DFT results

- SnY$_2$CaC (P4/mmm): HSE06 with spin-orbit coupling energy gap E$_g$ from HSE06 with spin-orbit interaction 0.00 eV, HSE06 topological band gap 0.00 eV